Within transition-state theory on r2SCAN+rVV10 (no better than guessing on published processes), the initial uptake of MoO2Cl2 after the inhibitor aniline (100 Pa; a layer with a one-molecule gap in each cell wherever it stays) on bare Mo(110) versus dried amorphous SiO2, with strained, exposed Si and 1.4 free OH per nm² (precursor at 10 Pa) (remark: this method missed its lab check on sticking probabilities; first steps on ideal surfaces, not a film's selectivity; one patch of a glass that a learned potential made; the limits are for a further step that takes 1 s or no time; the slab has a lower form; this approach missed its lab check on selectivity; uptake on Mo(110) may be too high; uptake on dried SiO2 is rough) is found to have a lower limit of log10 of the uptake rate on Mo(110) over that on dried SiO2 (250 °C) of 0.0 and a upper limit of log10 of the uptake rate on Mo(110) over that on dried SiO2 (250 °C) of 1.2.